Q: What does HSE06 hybrid DFT give for Pt substituting for Ga (Pt_Ga) in GaN (in its lowest form at each charge) (remark: not checked against measurements)?
A: The transition level above the valence band top at a hydrostatic volume change of -1.5% (+1/0) is 1.043 eV, the transition level above the valence band top at a hydrostatic volume change of +1.5% (+1/0) is 1.018 eV, the transition level above the valence band top at -2% biaxial strain in the (001) plane (+1/0) is 0.958 eV, the transition level above the valence band top at +2% biaxial strain in the (001) plane (+1/0) is 1.092 eV, the transition level above the valence band top at -1% strain under uniaxial stress along [100] in the most favourable orientation (+1/0) is 0.974 eV and the transition level above the valence band top at +1% strain under uniaxial stress along [100] in the most favourable orientation (+1/0) is 1.042 eV.

Task: estimate the HSE06 hybrid DFT result for As substituting for Al (As_Al) in AlN (in its lowest form at each charge) (remark: not checked against measurements).
Answer: transition level above the valence band top at a hydrostatic volume change of -1.5% (+2/0) 3.344 eV, transition level above the valence band top at a hydrostatic volume change of +1.5% (+2/0) 3.217 eV, transition level above the valence band top at -2% biaxial strain in the (001) plane (+2/0) 3.452 eV, transition level above the valence band top at +2% biaxial strain in the (001) plane (+2/0) 3.088 eV, transition level above the valence band top at -1% strain under uniaxial stress along [100] in the most favourable orientation (+2/0) 3.316 eV and transition level above the valence band top at +1% strain under uniaxial stress along [100] in the most favourable orientation (+2/0) 3.244 eV

Task: estimate the HSE06 hybrid DFT result for a vacancy on the Ga sublattice (V_Ga) in InGaZnO4 (P2/m, No. 10) (with its cations ordered, in its lowest form at each charge) (remark: a doubtful state; the supercell may bias an open shell's anisotropy; not checked against measurements).
Answer: transition level above the valence band top at a hydrostatic volume change of -1.5% (0/-3) 1.671 eV, transition level above the valence band top at a hydrostatic volume change of +1.5% (0/-3) 1.683 eV, transition level above the valence band top at -2% biaxial strain in the (001) plane (0/-3) 1.755 eV, transition level above the valence band top at +2% biaxial strain in the (001) plane (0/-3) 1.603 eV, transition level above the valence band top at -1% strain under uniaxial stress along [100] (0/-3) 1.676 eV and transition level above the valence band top at +1% strain under uniaxial stress along [100] (0/-3) 1.678 eV

Q: What does HSE06 hybrid DFT give for Li substituting for Ga adjacent to a vacancy on the O sublattice (Li_Ga–V_O) in beta-Ga2O3 (in its lowest form at each charge) (remark: the supercell may bias an open shell's anisotropy; not checked against measurements)?
A: The transition level above the valence band top at a hydrostatic volume change of -1.5% (+2/+1) is 0.605 eV, the transition level above the valence band top at a hydrostatic volume change of +1.5% (+2/+1) is 0.678 eV, the transition level above the valence band top at -2% biaxial strain in the (001) plane (+2/+1) is 0.537 eV, the transition level above the valence band top at +2% biaxial strain in the (001) plane (+2/+1) is 0.707 eV, the transition level above the valence band top at -1% strain under uniaxial stress along [100] (+2/+1) is 0.602 eV and the transition level above the valence band top at +1% strain under uniaxial stress along [100] (+2/+1) is 0.681 eV.

Q: What does HSE06 hybrid DFT give for Li substituting for Hf (Li_Hf) in monoclinic HfO2 (in its lowest form at each charge) (remark: not checked against measurements)?
A: The transition level above the valence band top at a hydrostatic volume change of -1.5% (-1/-3) is 1.766 eV, the transition level above the valence band top at a hydrostatic volume change of +1.5% (-1/-3) is 1.676 eV, the transition level above the valence band top at -2% biaxial strain in the (001) plane (-1/-3) is 1.901 eV, the transition level above the valence band top at +2% biaxial strain in the (001) plane (-1/-3) is 1.616 eV, the transition level above the valence band top at -1% strain under uniaxial stress along [100] (-1/-3) is 1.752 eV and the transition level above the valence band top at +1% strain under uniaxial stress along [100] (-1/-3) is 1.689 eV.

Q: What does HSE06 hybrid DFT give for N on C's site next to a vacancy of Si in 4H-SiC (P63mc) (in its lowest form at each charge) (remark: its two charges lie on unlike sites or axes; not checked against measurements)?
A: The transition level above the valence band top at a hydrostatic volume change of -1.5% (0/-1) is 1.474 eV, the transition level above the valence band top at a hydrostatic volume change of +1.5% (0/-1) is 1.498 eV, the transition level above the valence band top at -2% biaxial strain in the (001) plane (0/-1) is 1.618 eV, the transition level above the valence band top at +2% biaxial strain in the (001) plane (0/-1) is 1.221 eV, the transition level above the valence band top at -1% strain under uniaxial stress along [100] in the most favourable orientation (0/-1) is 1.419 eV and the transition level above the valence band top at +1% strain under uniaxial stress along [100] in the most favourable orientation (0/-1) is 1.406 eV.

Task: estimate the HSE06 hybrid DFT result for C on N's site next to P on Si's site in β-Si3N4 (P63/m) (in its lowest form at each charge) (remark: the supercell may bias an open shell's anisotropy; its two charges lie on unlike sites or axes; not checked against measurements).
Answer: transition level above the valence band top at a hydrostatic volume change of -1.5% (+1/0) 0.994 eV, transition level above the valence band top at a hydrostatic volume change of +1.5% (+1/0) 1.036 eV, transition level above the valence band top at -2% biaxial strain in the (001) plane (+1/0) 0.751 eV, transition level above the valence band top at +2% biaxial strain in the (001) plane (+1/0) 1.285 eV, transition level above the valence band top at -1% strain under uniaxial stress along [100] in the most favourable orientation (+1/0) 0.940 eV and transition level above the valence band top at +1% strain under uniaxial stress along [100] in the most favourable orientation (+1/0) 1.042 eV

Task: estimate the HSE06 hybrid DFT result for N on O's site next to interstitial H in alpha-Al2O3 (R-3c) (in its lowest form at each charge) (remark: the supercell may bias an open shell's anisotropy; not checked against measurements).
Answer: transition level above the valence band top at a hydrostatic volume change of -1.5% (+1/0) 0.953 eV, transition level above the valence band top at a hydrostatic volume change of +1.5% (+1/0) 1.009 eV, transition level above the valence band top at -2% biaxial strain in the (001) plane (+1/0) 0.963 eV, transition level above the valence band top at +2% biaxial strain in the (001) plane (+1/0) 0.820 eV, transition level above the valence band top at -1% strain under uniaxial stress along [100] in the most favourable orientation (+1/0) 0.981 eV and transition level above the valence band top at +1% strain under uniaxial stress along [100] in the most favourable orientation (+1/0) 0.958 eV

Task: estimate the HSE06 hybrid DFT result for B substituting for Ge adjacent to a vacancy on the Si sublattice (B_Ge–V_Si) in zinc-blende Si0.5Ge0.5 (an ordered alloy, in its lowest form at each charge) (remark: the spin is unsure; not checked against measurements).
Answer: transition level above the valence band top at a hydrostatic volume change of -1.5% (0/-1) 0.435 eV, transition level above the valence band top at a hydrostatic volume change of +1.5% (0/-1) 0.439 eV, transition level above the valence band top at -2% biaxial strain in the (001) plane in the most favourable orientation (0/-1) 0.492 eV, transition level above the valence band top at +2% biaxial strain in the (001) plane in the most favourable orientation (0/-1) 0.330 eV, transition level above the valence band top at -1% strain under uniaxial stress along [110] in the most favourable orientation (0/-1) 0.462 eV and transition level above the valence band top at +1% strain under uniaxial stress along [110] in the most favourable orientation (0/-1) 0.423 eV

Task: estimate the HSE06 hybrid DFT result for B on Si's site next to Te on Si's site in diamond cubic Si (Fd-3m) (in its lowest form at each charge).
Answer: transition level above the valence band top at a hydrostatic volume change of -1.5% (+1/0) 1.030 eV, transition level above the valence band top at a hydrostatic volume change of +1.5% (+1/0) 1.054 eV, transition level above the valence band top at -1% strain under uniaxial stress along [110] in the most favourable orientation (+1/0) 0.956 eV and transition level above the valence band top at +1% strain under uniaxial stress along [110] in the most favourable orientation (+1/0) 0.993 eV

Task: estimate the HSE06 hybrid DFT result for Pb on Zr's site in monoclinic ZrO2 (P21/c) (in its lowest form at each charge) (remark: not checked against measurements).
Answer: transition level above the valence band top at a hydrostatic volume change of -1.5% (0/-2) 3.219 eV, transition level above the valence band top at a hydrostatic volume change of +1.5% (0/-2) 2.997 eV, transition level above the valence band top at +2% biaxial strain in the (001) plane (0/-2) 2.831 eV, transition level above the valence band top at -1% strain under uniaxial stress along [100] (0/-2) 3.174 eV and transition level above the valence band top at +1% strain under uniaxial stress along [100] (0/-2) 3.034 eV

Q: What does HSE06 hybrid DFT give for interstitial H adjacent to interstitial H (H_i–H_i) in α-quartz GeO2 (in its lowest form at each charge) (remark: the pair may not be bound; not checked against measurements)?
A: The transition level above the valence band top at a hydrostatic volume change of -1.5% (+2/0) is 3.572 eV, the transition level above the valence band top at a hydrostatic volume change of +1.5% (+2/0) is 3.509 eV, the transition level above the valence band top at -2% biaxial strain in the (001) plane (+2/0) is 3.630 eV, the transition level above the valence band top at +2% biaxial strain in the (001) plane (+2/0) is 3.448 eV, the transition level above the valence band top at -1% strain under uniaxial stress along [100] in the most favourable orientation (+2/0) is 3.567 eV and the transition level above the valence band top at +1% strain under uniaxial stress along [100] in the most favourable orientation (+2/0) is 3.526 eV.